Calculations on Zr2BeBN [P-6m2] with r2SCAN meta-GGA yield a crystal density of 5.99 g/cm3, an energy above the convex hull of competing phases of 245 meV atom⁻¹, a cohesive energy of the solid of 6.19 eV per atom and a DOS at EF of 0.31 per eV per atom.